Simulation summary

At the r2SCAN level, interstitial O near the Al2O3/Ga-terminated GaAs(001) interface (0.5 Å into the GaAs from interface 2, the lower cation-terminated (001) face of GaAs against Al2O3, bonded to 1 As + 1 Ga at charge 0, bonded to 1 Al + 2 Ga at charge -2, Fermi level at the VBM of GaAs, against O2 molecules) (remark: one site in one model; its depth differs with its charge; not checked against measurements) shows an E_f (q = -1) of 0.03 eV and an E_f (q = -2) of 0.09 eV.

According to RPBE//rev-vdW-DF2, HCOOH* → HCO* + OH* over Mo(110) precovered with acetylacetonate at 2.3 nm⁻² (1.75 nm² cell, acac: acetylacetonate) (remark: the layer has a lower arrangement that the search missed; the reactant is unbound in this method, so this means little) has a reaction barrier measured from the adsorbed reactant of 0.70 eV.

At the rev-vdW-DF2 level, an ordered monolayer of the amine C10H6F17N (R-NH2 → RNH2*, R = 1H,1H,2H,2H-perfluorodecyl) on pristine (0001) facet of Co (2.72 molecules per nm², 1 per cell) shows a N_gauche in the tails of 0 per cell, an average number of bonds formed with the substrate of 1 per molecule and a bond length between the molecule's anchoring N atom and the substrate Co of 2.09 Å.

According to RPBE ΔSCF on r²SCAN+rVV10 geometries, a surface Pt atom (bonded to 9 Pt, and to C and 2 Co of the adsorbate; 0.2 Å above the adsorbate-free surface's top heavy atom) beside the adsorbed product of the step CCTBA → CO* + C11H10Co2O5* (CCTBA dissociates at its Co-C bond) on pristine platinum (111) substrate (coverage 0.94 per nm²) (remark: its lab check passed, but had no case like this; the program warned about the relaxation's electronic state; the product may have lower forms) has a Pt 4f7/2 binding energy (referenced to the Fermi level, calibrated to one measured line) of 71.61 eV and a platinum 4f7/2 core-electron binding energy shift (ΔCEBE) from the same level in the substrate of 0.55 eV.

At the B3LYP-D4/C-PCM with no outer waters level, [Cr(C2H8N2)2(H2O)2]3+ (solvent: water) (octahedral, quartet, ligand bound by 4 amine N; ligand, in any protonation state: ethylenediamine) shows a shortest Cr–amine N bond distance of 2.064 Å, a longest bond length from Cr to the ligand's amine N of 2.085 Å and a Cr–O(water) bond distance of 2.044 Å.

According to r2SCAN, Au substituting for Ga (Au(Ga)) in β-Ga2O3 (octahedral Ga site, neutral) has an Au off-centering distance d_off of 0.05 Å.

At the r²SCAN+rVV10 level, the reaction H2 → H* + H* (dissociative adsorption) on clean silver (111) surface (1.15 nm² cell) shows a zero-point vibrational energy (ZPVE) correction to the barrier height, measured from the adsorbed state of -0.10 eV, a zero-point energy correction to the transition-state energy relative to the separated reactants of -0.07 eV, a ΔE_ZPE of adsorption, prior to reaction of 0.02 eV and a zero-point vibrational energy (ZPVE) correction to the reaction energy of the product relative to the separated reactants of -0.01 eV.

At the HSE06 on r²SCAN+rVV10 geometries level, layered hexagonal (held flat) Al0.75Sc0.25N with Hf on 6.25% of the cation sites and compensating vacancies on 2.08% of the cation sites (clamped to the wurtzite phase's (0001) plane at -2% biaxial strain, one quasi-random Al32Sc12Hf3N48 cell) (remark: not checked against measurements) shows an energy of the highest occupied state measured from the wurtzite film's, with the anions as the common reference of 0.57 eV and a conduction band minimum relative to that of the wurtzite film, aligned at the anions of -0.25 eV.